Computed values

r2SCAN molecular dynamics predicts that the recoil ejection of H from the surface of initially bare Si(100), with buckled dimers (p(2×2)), then modified (added HF: 3.4 per nm²) (kick along the outward normal to the H atom, which has 1 H-Si bond to the surface and lies 0.08 Å below the highest atom, 1.18 nm² cell at 0 K, one trajectory after a recoil of 3.698 eV) has a gain in potential energy (at 2.14 fs) of 1.11 eV, a gain in potential energy (at 4.97 fs) of 2.52 eV, a gain in potential energy (at 9.25 fs) of 3.13 eV and a gain in potential energy (at 15.4 fs) of 3.38 eV.

DFT (r2SCAN) gives a Zn atom (bonded to 4 O; 3.85 Å from the defect) at an O vacancy (charge 0; the missing O was bonded to 4 In; nearest metals In at 1.7 Å, In at 2.4 Å, In at 2.5 Å, In at 2.8 Å and Zn at 3.7 Å) in amorphous In-Zn oxide (In:Zn = 2:1) (remark: not checked against measurements; a learned potential made the glass; includes a lasting rearrangement of the glass; with the core hole its sign may differ) an initial-state Zn 1s binding-energy shift (relative to its element's mean in the defect-free film) of -0.41 eV and an initial-state Zn 1s binding-energy shift (relative to the same atom without the defect) of 0.06 eV.

hybrid DFT (HSE06) predicts that the Mo_{Ti} defect in rutile TiO2 (charge -1, spin 3/2, about D2h symmetry, nucleus: Ti with 6 O at 1.90 to 2.01 Å, 2.95 Å from the atom with the most spin, mean of 2 alike) (remark: hardly checked against measurements for such a metal; much of the isotropic part may be the PAW potential's error; the orbital term is left out, and may be large) has an isotropic ⁴⁷Ti hyperfine coupling a of -0.45 MHz.

HSE06 (relaxed in HSE06) predicts that F on O's site in amorphous In-Ga oxide (In:Ga = 1:5) (at an O site originally bonded to Ga at 1.84 Å, Ga at 1.90 Å, Ga at 1.98 Å) (remark: a learned potential made the glass; not checked against measurements; one site in one model) has a reaction energy of filling the O vacancy (negative if favourable) (from ½F2, charge +2 when empty and +1 when filled, Fermi level at the conduction band minimum) of -3.68 eV.

one-shot HSE06 on r2SCAN+rVV10 orbitals and geometries predicts that a freestanding (001)-oriented HfO2 thin film 6 cation layers thick, cut from the ferroelectric orthorhombic Pca2_1 phase (polar axis c, 1×2 cell, with 2 × (OH⁻ added on the positive face and H⁺ added on the negative face), doped with 2 N for O and 1 O vacancy per 52 Å² cell, dopants in the middle layers) (remark: not checked against measurements; the doped film is only metastable; includes a rearrangement of a face) has a solution energy (taking up NH3 and giving off H2O) of 2.782 eV per N.

r2SCAN ΔSCF gives an O atom (neighbours Ga at 1.84 Å (which has 4 O), Ga at 1.87 Å (5 O), Ga at 1.89 Å (6 O)) in amorphous oxide of In and Ga in the atomic ratio 1:2 (quenched structure 6, no defects) (remark: not checked against measurements; a learned potential made the glass) a core-level O 1s binding-energy shift (relative to its element's mean in the defect-free film) of -0.47 eV.

transition-state theory on r2SCAN+rVV10 gives the reaction In-O + NH3 → In-NH2 + H-O of one molecule with one In-O bond in amorphous-phase In2O3 (for one 2.24 Å In–O linkage taken as typical, its attacked In having 6 bonds to O and its outgoing O bridging 4 In at 99°, 100° and 103° to the linkage) (remark: not checked against measurements; a learned potential made the glass; other bonds change too; may be several orders of magnitude too high; the search is unsure in glasses with a metal; rough, as the saddle's unstable mode wasn't resolved; the attacked bond doesn't fully break; includes a lasting rearrangement of the glass; no tunnelling or back reaction) a log10 of the rate per bond in s⁻¹ (in equilibrium with the gas at 1 bar, 25 °C) of -44.1.

RPBE-D3//r2SCAN+rVV10 gives MoF6 over fluorinated c-Y2O3(111) (bixbyite, 3.1 F_br per nm²) (coverage 0.52 × 10¹⁴ cm⁻², molecular state) (remark: not checked against measurements; partly dissociated, with a bond stretched by over 18%; a bond of the surface opens) an adsorption energy (negative if bound) of -1.92 eV.

DFT (r2SCAN) gives an O vacancy with added H near the interface of Al2O3 on Ge(001) (0.4 Å into the amorphous Al2O3 from interface 1, the upper (001) face of Ge against Al2O3) (remark: one site in one model; includes a wider rearrangement of the stack; the carrier is trapped on other atoms nearby; its rebonding leaves an atom further out short of a bond; not checked against measurements) a binding energy (positive if bound) relative to a free H atom (charge -1 before and after) of 3.25 eV.

PBEsol on rescaled r2SCAN geometries gives the B_{i} defect in tetragonal IrO2 (space group P42/mnm, No. 136) (energetically preferred site, surrounded by 4 O, B chemical potential set by rhombohedral α-B) (remark: not checked against measurements) a solution energy (without zero-point energy) of 0.03 eV.

DFT (r2SCAN) gives a Zn atom (bonded to 4 O; 2.43 Å from the defect) at interstitial H (charge +1; as a hydroxyl; nearest metals Zn at 2.4 Å, Ga at 2.4 Å, Zn at 2.4 Å, Ga at 2.6 Å and Zn at 3.0 Å) in amorphous Ga-Zn oxide (Ga:Zn = 1:1) (remark: such values missed their lab check; a learned potential made the glass) a quadrupole coupling C_Q of ⁶⁷Zn of 31.7 MHz and a field-gradient asymmetry η of 0.32.

HSE06 band edges on the r2SCAN+rVV10 line-up gives (001)-oriented polar orthorhombic Hf0.5Zr0.5O2 (space group Pca2_1) between short-circuited oxygen-terminated IrO2(100) electrodes (8 cation planes thick, ordered alloy, rutile IrO2 strained to fit the film, abrupt single-domain model, polarization counted from cubic fluorite, with 1/2 N added for each outermost cation at its top interface, polarized toward the top interface) (remark: this method missed its lab check) an electron barrier (interface that the polarization points away from) of 3.97 eV, an electron barrier (interface that the polarization points toward) of 3.15 eV, a hole barrier (interface that the polarization points away from) of 1.75 eV and a hole barrier (interface that the polarization points toward) of 2.57 eV.

r2SCAN ΔSCF on r2SCAN+rVV10 geometries gives a C atom (in a molecule with no bond to the surface; bonded to 3 H and C) of intact adsorbed EtCOOH on hydroxyl-covered (0001) face of alpha-Al2O3 bearing 15.3 bridged OH groups per square nanometre (coverage 0.73 × 10¹⁴ cm⁻²) (remark: not checked against measurements) a core-level C 1s binding-energy shift (relative to C bonded to 3 H and C in gaseous EtCOOH) of -0.85 eV, an initial-state part of the C 1s shift (relative to C bonded to 3 H and C in gaseous EtCOOH) of -0.24 eV and a final-state (screening) part of the C 1s shift (relative to C bonded to 3 H and C in gaseous EtCOOH) of -0.61 eV.

LAK on r2SCAN geometries predicts that InGaZnO4:Nb (R3m) at a doping concentration of 7.7×10²⁰ cm⁻³ (6.25% of In replaced) (layered host with Ga and Zn in separate planes, neutral periodic dopants, undoped r2SCAN lattice kept, Wyckoff site symmetry 3m, no SOC) (remark: not checked against measurements; another form is close in energy, and other methods may prefer it) has a shift of the valence band edge on doping (aligned at the host's cores) of 0.010 eV, a spectral weight kept by the valence band edge of 99 %, a share of the valence band edge on Nb of 0.0 %, a spin splitting of the valence band edge (minority minus majority) of 0.000 eV, a shift of the conduction band edge on doping (aligned at the host's cores) of 0.022 eV and a spectral weight kept by the conduction band edge of 88 %.

HSE06 ΔSCF on r2SCAN+rVV10 geometries predicts that an F atom (bonded to Si of the surface) of reacted WF6 (split into F5W (on Ge and Si) and F (on Si)) on bare Si0.5Ge0.5(100) in the p(2×2) buckled-dimer reconstruction (coverage 0.82 × 10¹⁴ cm⁻²) (remark: not checked against measurements; one random arrangement of the alloy; other products may be lower; less sure, as electrons probably drifted into a level that the hole pulls down) has a core-level F 1s binding-energy shift (relative to F bonded to W in gaseous WF6) of -3.32 eV.

optB88-vdW//rev-vdW-DF2 predicts that H2* → 2 H* on Al-terminated Al3Ta(110) with 10.0 C atoms per nm² preadsorbed (A = 1.4 nm²) (remark: the same calculation in rev-vdW-DF2 missed its lab check on clean surfaces' barriers; the surface itself rearranges; the layer rearranges into a lower form than its reference; counts from the reactant's rearranged layer; may include a further rebuilding of the surface; the products may have a lower form, or attract; a lower path may have been missed) has a reverse activation barrier from the separately adsorbed products of 1.18 eV.

LAK on r2SCAN geometries gives an In atom (with a share of the trapped electrons; neighbours O at 2.09, 2.15 and 2.32 Å; nearest metal In at 2.85 Å; 3.81 Å from the defect) at interstitial H (charge -1; as a hydroxyl; nearest metals In at 2.5 Å, In at 2.5 Å, In at 2.6 Å, In at 2.8 Å and In at 3.2 Å) in amorphous oxide of In and Ga in the atomic ratio 3:1 (remark: such values missed their lab check, which had only other elements; a learned potential made the glass; metals trap two of the electrons, and in HSE06 such forms are almost never as stable as charge +1; includes a lasting rearrangement of the glass) a quadrupole coupling C_Q of ¹¹⁵In of 352 MHz and a field-gradient asymmetry η of 0.15.

r2SCAN-D4//ωB97X-D3(BJ) predicts that the reactant complex of the gas-phase reaction MoO2(acac)2 + SiH3NHSiH3 → MoO(N(SiH3)2)(acac)2(OH) (singlet; second reactant: a molecular model of an imide bridge; surface modeled: silicon nitride; acac: acetylacetonate) (remark: not checked against measurements) has an enthalpy at 298 K relative to the separated reactants of -35.4 kJ/mol.

r2SCAN ΔSCF on r2SCAN+rVV10 geometries gives an F atom (in F4Mo; bonded to Mo) of reacted MoF6 (split into F4Mo (on Al) and 2 × F (on Al)) on Al(111) (clean surface) (coverage 0.91 × 10¹⁴ cm⁻²) (remark: not checked against measurements; other products may be lower) a core-level F 1s binding-energy shift (relative to F bonded to Mo in gaseous MoF6, after adding the adsorbate-free surface's work function) of -5.35 eV, an initial-state part of the F 1s shift (relative to F bonded to Mo in gaseous MoF6, after adding the adsorbate-free surface's work function) of -2.31 eV and a final-state (screening) part of the F 1s shift (relative to F bonded to Mo in gaseous MoF6, after adding the adsorbate-free surface's work function) of -3.04 eV.

a collision-limit estimate on CCSD(T)//PBE0-D3(BJ) predicts that the gas-phase reaction W(CO)5(CNMe) → W(CO)5 + CNMe (CNMe: methyl isocyanide) (remark: not checked against measurements) has a log10 of an upper bound on the high-pressure rate constant in s⁻¹ (200 °C) of -5.0, a log10 of an upper bound on the high-pressure rate constant in s⁻¹ (300 °C) of -1.0 and a log10 of an upper bound on the high-pressure rate constant in s⁻¹ (400 °C) of 1.8.

rev-vdW-DF2 gives the dissociation of adsorbed CH2 into adsorbed CH and H on Rh(100) (remark: this method missed its lab check) an activation barrier from the adsorbed reactant of 0.02 eV.

PBEsol at r2SCAN's lattice predicts that the V_{In}–N_{O} pair in monoclinic InGaZnO4 (space group P2/m, No. 10) (C1-symmetry configuration with q = +1, row-wise Ga–Zn order) (remark: the defect has a further local mode, which wasn't calculated) has a mean distance from N to 2 O neighbours (for the defect's N) of 1.375 Å.

RPBE//r2SCAN+rVV10 predicts that initially bare Nb(110), after adsorbing 6.5 I per nm² (0.92 nm² cell) (remark: r2SCAN+rVV10 missed its lab check on level shifts) has a work function of 3.65 eV and a change in work function from the unmodified surface of -0.73 eV.

DFT (PBEsol) predicts that Ir_2 cluster on the clean m-ZrO2(-111) surface (unreacted adsorbed state) (remark: the same calculation in r2SCAN+rVV10 missed its lab check; rests on an intact structure that is metastable against reacting with the surface; the heaped form may be barely stable, or a saddle) has an energy of the heaped or upright form less the flat-lying form of 1.98 eV.

r2SCAN+rVV10 gives the band of the torsion of OH bonded to Si (one mode per cell) at the reacting site after the step O-H* + Hf(NMe2)4 → O-Hf(NMe2)3* + HNMe2 on 4H-SiC(0001) surface with each topmost Si atom terminated by one OH group (simulation cell of 1.0 nm²) (remark: an idealized termination; the product may have lower forms) a share of the named motion in the band of 60 %.

DFT (r2SCAN) gives a Zn atom (bonded to 4 O at 1.90 to 2.01 Å) in amorphous mixed oxide of indium, gallium and zinc in the atomic proportions 1:1:2 (quenched structure 7, no defects) (remark: such values missed their lab check; a learned potential made the glass) a quadrupole coupling C_Q of ⁶⁷Zn of 13.1 MHz and a field-gradient asymmetry η of 0.59.

HSE06 on r2SCAN+rVV10 geometries gives polar Pca2₁ Hf0.5Zr0.5O2 containing Er on 6.25% of cation sites together with compensating O-site vacancies on 1.56% of O sites (polar-phase (111) in-plane lattice, ε_∥ = 0%, this phase in its lowest-energy epitaxial orientation, single quasirandom Hf15Zr15Er2O63 supercell) (remark: not checked against measurements; 4f levels left out) a highest filled level relative to the polar Pca21 film's (aligned at the anions) of 0.00 eV and a lowest empty level relative to the polar Pca21 film's (aligned at the anions) of 0.00 eV.

HSE06 at r2SCAN's lattice gives the N_{O}–N_{O} pair in tetragonal rutile SnO2 (charge -1, Cs but nearly C2h symmetry) a mean distance from N to 3 Sn neighbours (for the defect's N with the shorter distance to its nearest Sn) of 2.016 Å and a mean distance from N to 3 Sn neighbours (for the defect's N with the longer distance to its nearest Sn) of 2.106 Å.

ωB97M-V//ωB97X-D3(BJ) gives the gas-phase ion-pair formation e⁻ + Zr(NH2)(NMe2) → Zr(NH2)⁻ + NMe2⁺ (rearranged) + e⁻ (remark: not checked against measurements; a ground state's spin is unsure; spin-contaminated) a thermochemical threshold energy at 0 K of 9.04 eV.

PBEsol ΔSCF on HSE06 geometries predicts that a C atom (bonded to 1 O at 1.46 Å and 3 Si at 1.82 to 1.93 Å; 2.6 Å from the defect's centre; 0.8 Å into the 4H-SiC from the interface) at N on C's site with added H (charge +2; 0.5 Å into the 4H-SiC from the interface) in a stack of SiO2-covered 4H-SiC(11-20) (remark: atoms' shifts narrowly missed their lab check; one small model of the interface) has a core-level C 1s binding-energy shift (relative to the mean line inside the 4H-SiC without the defect) of 2.63 eV, an initial-state part of the C 1s shift (relative to the mean line inside the 4H-SiC without the defect) of 2.28 eV and a final-state (screening) part of the C 1s shift (relative to the mean line inside the 4H-SiC without the defect) of 0.35 eV.

DD-PBE0 on HSE06 geometries gives the Au_{Ge} defect in argutite (GeO2) (charge -1, spin 1, about D2h symmetry, nucleus: Ge with 6 O at 1.81 to 1.92 Å, 3.47 Å from the atom with the most spin, mean of 4 alike) a quadrupole coupling eQVzz/h of ⁷³Ge of 31.9 MHz and a net spin on the atom (in its Voronoi cell) of 0.003 electrons.

ωB97X-D3(BJ) predicts that the pre-reaction complex of the gas-phase oxidative addition RuH2(PF3)3 + NH3 → RuH3(NH2)(PF3)3 (singlet spin state) has a N-H distance (bond that the reaction breaks) of 1.01 Å, a N-H Mayer bond order (bond that the reaction breaks) of 0.97, a Ru-N distance (bond that the reaction forms) of 2.19 Å, a Ru-N Mayer bond order (bond that the reaction forms) of 0.48, a Ru-H distance (bond that the reaction forms) of 2.67 Å and a Ru-H Mayer bond order (bond that the reaction forms) of 0.00.